transition-state theory on r2SCAN+rVV10 gives acetone adsorbed on a-SiO₂ (4.1 OH/nm²) (1.45 nm² cell) (remark: not checked against measurements; one patch of a glass that a learned potential made; the slab has a lower form) a Arrhenius activation energy of molecular desorption (250 °C) of 1.06 eV, a log10 of the prefactor of molecular desorption in s⁻¹ (250 °C) of 17.5, a log10 of the rate constant of molecular desorption in s⁻¹ (150 °C) of 4.9, a log10 of the rate constant of molecular desorption in s⁻¹ (250 °C) of 7.3, a log10 of the rate constant of molecular desorption in s⁻¹ (350 °C) of 8.9 and a log10 of the rate constant of molecular desorption in s⁻¹ (450 °C) of 10.1. transition-state theory on r2SCAN+rVV10 predicts that tris(dimethylamino)silane adsorbed on non-crystalline Si₃N₄ with 4.3 surface NH₂ and 4.3 surface NH per square nanometer (1.16 nm² cell) (remark: not checked against measurements; one patch of a glass that a learned potential made; the reference surface relaxed to a lower form; the slab has a lower form) has a Arrhenius activation energy of molecular desorption (250 °C) of 0.68 eV, a log10 of the prefactor of molecular desorption in s⁻¹ (250 °C) of 18.2, a log10 of the rate constant of molecular desorption in s⁻¹ (150 °C) of 10.1, a log10 of the rate constant of molecular desorption in s⁻¹ (250 °C) of 11.7 and a log10 of the rate constant of molecular desorption in s⁻¹ (350 °C) of 12.7. transition-state theory on r2SCAN+rVV10 gives (dimethylamino)dimethyl(octyl)silane adsorbed on clean W(110) (1.48 nm² cell) (remark: crowded by its periodic images) a Arrhenius activation energy of molecular desorption (250 °C) of 2.29 eV, a log10 of the prefactor of molecular desorption in s⁻¹ (250 °C) of 21.6, a log10 of the rate constant of molecular desorption in s⁻¹ (150 °C) of -5.8, a log10 of the rate constant of molecular desorption in s⁻¹ (250 °C) of -0.5, a log10 of the rate constant of molecular desorption in s⁻¹ (350 °C) of 3.0 and a log10 of the rate constant of molecular desorption in s⁻¹ (450 °C) of 5.5.